DFT results

r2SCAN molecular dynamics run on pristine TiN(100), one impact of a neutral 25 eV H atom, at normal incidence, trajectory 1.08 Å from the outermost N and 1.12 Å from Ti lying 0.2 Å below the top, 0 K substrate, depths referenced to the uppermost host atom, positive downward, negative above it (remark: one trajectory, not a mean; leaves out the loss to the electrons, which may be larger) finished: instantaneous separation r between the projectile and its nearest neighbour at 0.1 fs = 2.83 Å, instantaneous separation r between the projectile and its nearest neighbour at 1 fs = 2.26 Å, instantaneous separation r between the projectile and its nearest neighbour at 1.9 fs = 1.74 Å, instantaneous separation r between the projectile and its nearest neighbour at 2.8 fs = 1.32 Å, instantaneous separation r between the projectile and its nearest neighbour at 3.8 fs = 1.10 Å, instantaneous separation r between the projectile and its nearest neighbour at 4.8 fs = 1.10 Å
r2SCAN molecular dynamics run on SiO₂ α-quartz (0001) with 9.7 Q2 (geminal) silanols per nm², one impact of a neutral 25 eV Ar atom, at normal incidence, trajectory 1.53 Å from the outermost O and 1.77 Å from H lying 0.1 Å below the top, 0 K substrate, depths referenced to the uppermost host atom, positive downward, negative above it (remark: one trajectory, not a mean) finished: instantaneous separation r between the projectile and its nearest neighbour at 33.9 fs = 1.76 Å, instantaneous separation r between the projectile and its nearest neighbour at 46.9 fs = 2.41 Å, instantaneous separation r between the projectile and its nearest neighbour at 106 fs = 2.24 Å, instantaneous separation r between the projectile and its nearest neighbour at 163.2 fs = 2.55 Å, instantaneous separation r between the projectile and its nearest neighbour at 212.1 fs = 2.01 Å, instantaneous separation r between the projectile and its nearest neighbour at 248.9 fs = 3.57 Å
r2SCAN molecular dynamics run on bare α-Al₂O₃(0001), one impact of a neutral 25 eV Ar atom, incident along the normal, on a line that passes 0.74 Å from O 0.1 Å below the top and 1.36 Å from Al at the top, slab at 0 K, depths below the host's highest atom, negative above it (remark: one trajectory, not a mean) finished: instantaneous separation r between the projectile and its nearest neighbour at 72 fs = 2.67 Å, instantaneous separation r between the projectile and its nearest neighbour at 90.6 fs = 3.03 Å, instantaneous separation r between the projectile and its nearest neighbour at 109.1 fs = 2.91 Å, instantaneous separation r between the projectile and its nearest neighbour at 126.5 fs = 3.11 Å, instantaneous separation r between the projectile and its nearest neighbour at 142.9 fs = 3.41 Å
r2SCAN molecular dynamics run on Si(111) with a monolayer of Cl in on-top sites (one per top-layer Si), one impact of a neutral 25 eV Ar atom, vertical incidence, aimed 0.1 Å from the highest Si, line passing 0.10 Å from an Cl at z = +2.1 Å and 0.10 Å from an Si at z = 0 (z up from the top), slab 0 K, depth below the host's top atom, negative above (remark: one trajectory, not a mean) finished: instantaneous separation r between the projectile and its nearest neighbour at 68.8 fs = 3.77 Å, instantaneous separation r between the projectile and its nearest neighbour at 97.2 fs = 3.81 Å, instantaneous separation r between the projectile and its nearest neighbour at 128.1 fs = 3.98 Å